DFT results

r²SCANh gives orthorhombic O1 V1 [#59] a largest local moment of 2.14 Bohr magnetons, a spontaneous magnetization of 0.00 T and an energy gain of the FM state over the most stable alternative spin configuration of -370 meV per magnetic atom.